Within rVV10, a neutral Te-on-Ge antisite (site 1 of 2) in GeBiSbTe4 in C2/m (42-atom cell, from the pure elements) is found to have an energy of formation of 1.0 eV.
A neutral Ti vacancy defect in HfTiVN3 in #156 (relative to the pure elements, supercell of 24 atoms) was studied in PET-MAD-S 1.6 (machine-learned potential), where its energy of formation equals 2.9 eV.
Within SevenNet-0 (machine-learned potential), a neutral O vacancy defect (3-fold site) in SnSiO4 in #113 (relative to the pure elements, supercell of 24 atoms) is found to have an energy of formation of 4.2 eV.
Within DFT (PBE), a neutral N antisite on the C site in TiW2CN2 in #187 (relative to the pure elements, supercell of 24 atoms) (remark: doubtful: it includes the strain energy of another functional's geometry) is found to have an energy of formation of -0.1 eV.
A neutral C vacancy defect in HfTaC2 in #166 (relative to the pure elements, supercell of 28 atoms) was studied in DFT (PBEsol), where its energy of formation equals 0.9 eV.
Within r2SCAN meta-GGA, the neutral vacancy in P in #64 (relative to the pure elements, supercell of 48 atoms) (remark: doubtful: it includes the strain energy of another functional's geometry) is found to have an energy of formation of 1.4 eV.
A neutral Sc antisite on the Ga site in GaSc3O6 in #148 (relative to the pure elements, supercell of 40 atoms) was studied in DFT-LDA (remark: doubtful: it includes the strain energy of another functional's geometry), where its energy of formation equals -4.7 eV.
A neutral Se-on-Te antisite (site 1 of 2) in a sheet of Hf4SeS3Te4 (36-atom cell, from the pure elements) was studied in DFT (PBEsol), where its energy of formation equals -0.8 eV.
A neutral Ga antisite on the P site (site 1 of 3) in Ga5AlP3As3 in #25 (relative to the pure elements, supercell of 24 atoms) was studied in DFT (PBEsol), where its energy of formation equals 2.3 eV.
Within DFT (PBEsol), a neutral Ge vacancy defect in Si4GeC3 in #215 (relative to the pure elements, supercell of 32 atoms) is found to have an energy of formation of 0.9 eV.
A neutral Ni-on-Si antisite in HfCoNiSi2 in I-4m2 (25-atom cell, from the pure elements) was studied in PET-OMat-S (machine-learned potential), where its energy of formation equals 1.3 eV.
Within DFT-LDA, a neutral H interstitial in PdPTe in #8 (relative to the pure elements, supercell of 24 atoms) is found to have an energy of formation of 0.1 eV.
Within r2SCAN meta-GGA, a neutral Sc antisite on the Ba site in Ba2ScTaO6 in #123 (relative to the pure elements, supercell of 30 atoms) is found to have an energy of formation of 0.9 eV.
Within r2SCAN+rVV10, a neutral Al vacancy defect in A15 Mo3Al in #223 (aluminum-rich, 32 atoms/cell) (remark: doubtful: it includes the strain energy of another functional's geometry) is found to have an energy of formation of 4.1 eV.
Within DFT-LDA, a neutral Na antisite on the Ti site in Na2Ti2Sb2O in #139 (relative to the pure elements, supercell of 35 atoms) (remark: doubtful: it includes the strain energy of another functional's geometry) is found to have an energy of formation of 1.5 eV.
A neutral O vacancy defect (site 1 of 6) in Ba2SrTi3O9 in #38 (relative to the pure elements, supercell of 30 atoms) was studied in SevenNet-0 (machine-learned potential), where its energy of formation equals 4.8 eV.
A neutral Ti antisite on the Zr site in Zr2TiSnN4Cl4 in #42 (relative to the pure elements, supercell of 36 atoms) was studied in optB88-vdW (remark: doubtful: it includes the strain energy of another functional's geometry), where its energy of formation equals 0.6 eV.
Within MACE-MPA-0 (machine-learned potential), a neutral Bi antisite on the Sb site in a sheet of BiSbTe3 (relative to the pure elements, supercell of 20 atoms) is found to have an energy of formation of -0.3 eV.
Within PBE+D3(BJ), a neutral Ge vacancy (site 1 of 2) in a sheet of GeAsSe (24-atom cell, from the pure elements) (remark: doubtful: it includes the strain energy of another functional's geometry) is found to have an energy of formation of 2.2 eV.
A neutral Cd-on-Se antisite (next to 1 Cd and 3 Zn) in Cd3ZnSe2Te2 in P3m1 (32-atom cell, from the pure elements) was studied in DFT (PBE), where its energy of formation equals 2.8 eV.
Within rev-vdW-DF2, a neutral C interstitial in YSc3B8 in #191 (relative to the pure elements, supercell of 24 atoms) (remark: doubtful: it includes the strain energy of another functional's geometry) is found to have an energy of formation of 2.2 eV.
A neutral W vacancy defect in WN in #164 (tungsten-rich, 36 atoms/cell) was studied in PET-MAD-S 1.6 (machine-learned potential), where its energy of formation equals -1.4 eV.
A neutral Ca interstitial in CaSbAsO6 in #149 (relative to the pure elements, supercell of 27 atoms) was studied in DFT (PBEsol), where its energy of formation equals -0.7 eV.
A neutral O vacancy defect (next to 1 Mn and 2 Si) in MnSiO4 in #65 (relative to the pure elements, supercell of 36 atoms) was studied in DFT-LDA (remark: doubtful: it includes the strain energy of another functional's geometry), where its energy of formation equals 4.0 eV.